diamond-cubic Ge (space group Fd-3m), Fe on Ge's site, net spin 2 μB at charge 0 and 3 μB at charge -1, in a metastable form at charge -1 by HISS (remark: the spin is unsure; may be a broken-symmetry spin state; other motions may carry the capture; the carrier changes its orbital on the way; such barriers missed their lab check, and real ones can be far lower) => Marcus barrier height for hole trapping at the defect with charge -1 0.10 eV
4-atom Pt nucleus on a substrate-free MoS2 monolayer with one S vacancy for every 16 top S sites, most stable 3D or vertical isomer by r2SCAN+rVV10 => minimum Pt–Pt distance within the cluster 2.54 angstrom, shortest distance to a surface S atom 2.33 angstrom, cluster net charge from Bader analysis -0.06 e, μ_spin(cluster), Hirshfeld 0.0 Bohr magnetons, cluster adhesion energy referenced to the unrelaxed gas-phase cluster in its supported shape (positive means bound) 7.58 eV
clean rhodium (111) surface, ordered monolayer of the thiol C4H10S (R-SH → RS* + ½ H2, R = butyl), 4.6 molecules/nm², 2 per cell by r2SCAN+rVV10 on rev-vdW-DF2 geometries (remark: this kind of calculation missed its lab check; such changes were mostly too negative) => work-function modification Δϕ due to the coating -1.67 eV
amorphous SiO2 with 4.1 OH per nm², reaction MoOF4 → MoOF3* + F* at a full inhibitor layer of acetic acid (bound by AcOH + OH* → C2H3O2* + H2O; 3.4 per nm²), 1.45 nm² cell by ωB97M-V//r2SCAN+rVV10 (remark: not checked against measurements; one patch of a glass that a learned potential made; the slab has a lower form) => apparent activation energy relative to the separated reactants 0.52 eV, activation barrier from the adsorbed state 1.62 eV, transition-state energy difference between the inhibited and uninhibited surfaces (inhibited − uninhibited, each at its best site) 0.75 eV, reaction energy from the separated reactants to the adsorbed products 0.41 eV
amorphous In-Ga-O with In:Ga = 1:1, Ga atom (bonded to 4 O; to 5 O without the defect; 2.29 Å from the defect) at an O vacancy (charge +2; the missing O was bonded to 3 In and 1 Ga; nearest metals In at 2.2 Å, Ga at 2.3 Å, In at 2.5 Å, In at 2.6 Å and Ga at 3.8 Å) by LAK on r2SCAN geometries (remark: such values missed their lab check; a learned potential made the glass) => ⁷¹Ga NMR quadrupolar coupling parameter C_Q 13.2 MHz
bare Mo(110) surface, surface Mo atom (bonded to 10 Mo, and to 2 C of the adsorbate; 0.1 Å above the adsorbate-free surface's top heavy atom) beside intact adsorbed 1,3-dimethylimidazol-2-ylidene, θ = 0.89 nm⁻² by r2SCAN on r2SCAN+rVV10 geometries => net Bader charge of the molybdenum atom in the ground state 0.23 e, Mo Bader charge (core-hole state, incl. hole charge) -0.23 e
CH3C(CH2)N* + O* -> CH3C(CH)N* + OH* on W (110) by r2SCAN+rVV10//rev-vdW-DF2 (remark: the same calculation in rev-vdW-DF2 missed its lab check) => activation energy E_a (reference: reactants adsorbed separately) 1.33 eV
underdense amorphous InGaZnO4 of density 4.75 g/cm³, O atom (bonded to 3 In and 1 Zn; 2.93 Å from the defect) at an O vacancy holding one H (charge +1; as H on metal; the missing O was bonded to 2 In and 1 Ga; nearest metals Ga at 1.8 Å, In at 2.3 Å, In at 2.7 Å, Zn at 3.2 Å and In at 3.5 Å) by DFT-r2SCAN (remark: not checked against measurements; a learned potential made the glass; without the cell's charged background, about 0.2 eV higher per unit of positive charge; with the core hole its sign may differ) => initial-state O 1s core-level shift (CLS) from the mean O binding energy in the defect-free film 0.32 eV, initial-state ΔBE(O 1s) vs. the same atom without the defect 0.27 eV
bare Ru(0001), reaction Ru(dmpd)2 → C14H21Ru* + H* (by C-H scission; Ru(dmpd)2 = bis(2,4-dimethylpentadienyl)ruthenium) at a full inhibitor layer of acetic acid (bound by AcOH → C2H3O2* + ½ H2; 7.6 per nm²), 1.57 nm² cell, gas at 10 Pa by transition-state theory on optB88-vdW//r2SCAN+rVV10 (remark: not checked against measurements; from a constrained structure, not a true saddle; the final products' energy is unknown; the inhibitors move aside, over an unknown barrier; with estimated vibrations) => log10 of the site-normalised net rate (s⁻¹) at 150 °C, parallel reactions not considered -47.8, log10 of the site-normalised net rate (s⁻¹) at 250 °C, parallel reactions not considered -39.2, log10 of the site-normalised net rate (s⁻¹) at 350 °C, parallel reactions not considered -33.3
clean Si(111)-2×2 with adatoms, band of the scissor of SiH2 bonded to C and Si (one mode per cell) at the reacting site after the step SiH3CH3(g) → SiH2CH3* + H* (at an adatom and the nearest rest atom (bare Si and bare Si)), 1.5 nm² cell by DFT-PBEsol (remark: the product may have lower forms) => ω_harm 881 cm⁻¹
an antiparallel bilayer of HfS2 sliding from AbC AcB to AbC BaC stacking, under a vertical pressure of 8 GPa, sites lettered from the bottom, anions in capitals by r2SCAN+rVV10 (remark: this method missed its lab check) => FK-model width of a shear domain boundary 2.31 nm
gas-phase dissociative ionization e⁻ + MoCl5(NMe3) → MoCl4(NMe3)⁺ + Cl + 2 e⁻ by PBE0-D3(BJ)//ωB97X-D3(BJ) (remark: not checked against measurements) => thermodynamic energy threshold E_thr at 0 K 9.69 eV